At the r2SCAN+rVV10 level, Sc2ZrSe3 in P-3m1, trigonal shows a heat of formation of -1.6 eV atom⁻¹.

According to r2SCAN+rVV10, the (210) Ag3TaS4 surface in Pnma, orthorhombic has a surface energy σ of 0.3 J/m^2.

According to GGA-PBEsol, a (30-31)-oriented surface of indium bismuthide (InBi) in P-6m2, hexagonal has a surface energy σ of 0.3 J/m^2.

According to HSE06+D3, Sr3Cu2O6 in Cmmm, orthorhombic has a theoretical E_g of 1.8 eV.

At the Boltzmann equation in r2SCAN level, Ti5V2O13 in P-1 (temperature: 300) (remark: without scattering by spins) shows an orientation-averaged phonon thermal conductivity at 300 K from r²SCAN Boltzmann transport calculations of 3.68 W m-1 K-1, a worst-direction phonon thermal conductivity k_ph at 300 K (Boltzmann transport, r2SCAN) of 2.90 W m-1 K-1 and a κ_ph anisotropy ratio (max/min, 300 K, r2SCAN-BTE) of 1.47.

At the r²SCAN level, MgTi2N3 in Fddd shows a volume of 10 Å3/atom.

According to r2SCAN+rVV10, KPd2Se3 in P-3m1, trigonal has a maximum eigenvalue of the hole effective-mass tensor of 14.14 m₀, a vertical energy spacing from the valence band edge to the next band below of 0.35 eV, a closest approach in energy of the top valence band to the next lower band around the VBM of 0.03 eV and a depth of the highest opposite-spin valence state below the valence band maximum of 0.00 eV.

At the r²SCAN level, Cu2In3Al in P-4m2, tetragonal shows a magnetic moment per atom of 0.0 μB per atom.

According to Boltzmann equation in PET-MAD, on a structure that the potential relaxed and DFT didn't, Rb3Ag2GaTe4 in P2_1/c, monoclinic (temperature: 300) has a mean frequency-normalised phonon linewidth at 300 K from MLIP-based Boltzmann transport of 9.81 %.

At the r²SCAN level, Pt2AuO6 in P4_2/mnm, tetragonal shows a heat of formation of -0.3 eV atom⁻¹.

According to isotropic Eliashberg theory in r2SCAN, BaCa2Bi3 in P-62m has a superconducting critical temperature T_c (isotropic Migdal–Eliashberg, r2SCAN) of 0.0 K.

At the r²SCAN level, SbBO4 in I4_1/amd, tetragonal shows a magnetic moment per atom of 0.0 μB per atom.

According to strained cells' levels (r2SCAN, without spin-orbit coupling), cinnabar-type mercuric telluride (temperature: 600, bands: hse06, carriers: holes, doping: 19) has a valence-band deformation potential of 2.4 eV.

At the r2SCAN+U level, Mn3O4 in I41/amd shows a theoretical E_g of 1.4 eV.

According to r2SCAN+rVV10, the (122) MgAl2Te4 surface in Amm2, orthorhombic has a surface energy σ of 0.5 J/m^2.

At the r²SCAN level, GaAl4N5 in R3m, rhombohedral shows an average sound velocity v_m of 6.25 km s⁻¹, a maximum sound velocity over all directions of 10.88 km s⁻¹, a slowest speed of sound in any crystal direction of 4.29 km s⁻¹, a Z_ac (polycrystalline) of 38.3 MRayl and a Cahill's glass limit of the phonon thermal conductivity at 300 K of 1.60 W m-1 K-1.

At the r²SCAN level, BeHfSiO5 in P1 shows a K_0 of 81 GPa.

At the r2SCAN+D4 with the gap of HSE06, with independent particles level, Li4Cu2Te3 in P-3m1 shows a film extinction coefficient at 193 nm of 2.34 and an optical constant n of the film at a wavelength of 193 nm of 2.36.

According to AMSET without the carriers' screening of phonons (r2SCAN's bands fitted to HSE06's, with spin-orbit coupling), Sr2GeI2 in P2_1/m, monoclinic (temperature: 600, bands: hse06, carriers: electrons, doping: 19) has a polar optical phonon scattering rate of electrons in the pure crystal at 600 K of 263.7 per ps and a thermoelectric power from AMSET for 10¹⁹ electrons/cm³ at 600 K of -409 μV/K.

According to anisotropic Eliashberg theory in r2SCAN, MoTc2Si in P4/mmm (spin-orbit: if heavy) has an anisotropic Eliashberg Tc with the r2SCAN functional (incl. SOC correction, if any) of 7.9 K.

According to r²SCAN, the (001) surface of Lu2HfZrAuTl3 in P4mm has a surface energy σ of 1.3 J/m^2.

At the r²SCAN level, Sc4AsSe4 in I4/m, tetragonal shows a density of 4.69 g/cm³, an energy relative to competing phases of 78 meV/atom, a cohesive energy of the solid of 5.04 eV atom⁻¹ and a density of states at the Fermi level of 0.30 per eV per atom.

According to r²SCAN, the (10-1) Hf3TiNi4Ge4 surface in Pm, monoclinic (ISPIN = 1) has a surface energy σ of 2.0 J/m^2.

At the r²SCAN level, Li2Y6N7 in R-3m, rhombohedral shows a shear elastic modulus of 94 GPa and an elastic modulus of 233 GPa.